Computed values

- CsCrF<sub>3</sub> (cesium chromium fluoride) in I4/mcm: HSE06 band gap narrowing due to parallel spin alignment (HSE06) 0.73 eV, HSE06 energy gap of the FM spin configuration 3.62 eV
- VOCl in Pmmn: HSE06 band gap narrowing due to parallel spin alignment (HSE06) 0.60 eV, HSE06 energy gap of the FM spin configuration 2.43 eV
- Cs<sub>2</sub>MgMnF<sub>6</sub> (cesium magnesium manganese fluoride) in Fm-3m: HSE06 band gap narrowing due to parallel spin alignment (HSE06) 0.24 eV, HSE06 energy gap of the FM spin configuration 6.40 eV
- alpha-MnS in Fm-3m: HSE06 band gap narrowing due to parallel spin alignment (HSE06) 2.11 eV, HSE06 energy gap of the FM spin configuration 0.76 eV
- K<sub>2</sub>NaNiF<sub>6</sub> (potassium sodium nickel fluoride) in I4/mmm: HSE06 band gap narrowing due to parallel spin alignment (HSE06) 0.14 eV, HSE06 energy gap of the FM spin configuration 3.05 eV
- cubic KMnF<sub>3</sub>: HSE06 band gap narrowing due to parallel spin alignment (HSE06) 1.35 eV, HSE06 energy gap of the FM spin configuration 3.75 eV
- orthorhombic LuMnO<sub>3</sub>: HSE06 band gap narrowing due to parallel spin alignment (HSE06) 0.77 eV, HSE06 energy gap of the FM spin configuration 1.93 eV
- BiMnTe<sub>2</sub>I in R3m: HSE06 band gap narrowing due to parallel spin alignment (HSE06) 0.10 eV, HSE06 energy gap of the FM spin configuration 1.63 eV
- Ra<sub>2</sub>CrF<sub>6</sub> (radium chromium fluoride) in I4/mmm: HSE06 band gap narrowing due to parallel spin alignment (HSE06) 0.04 eV, HSE06 energy gap of the FM spin configuration 1.90 eV
- Rb<sub>2</sub>TlFeF<sub>6</sub> (rubidium thallium iron fluoride) in Fm-3m: HSE06 band gap narrowing due to parallel spin alignment (HSE06) 0.29 eV, HSE06 energy gap of the FM spin configuration 3.34 eV
- Rb<sub>2</sub>MgCrF<sub>6</sub> (rubidium magnesium chromium fluoride) in P4/mmm: HSE06 band gap narrowing due to parallel spin alignment (HSE06) 0.94 eV, HSE06 energy gap of the FM spin configuration 2.95 eV
- Na<sub>2</sub>MnCl<sub>4</sub> (sodium manganese chloride) in Pbam: HSE06 band gap narrowing due to parallel spin alignment (HSE06) 0.13 eV, HSE06 energy gap of the FM spin configuration 5.06 eV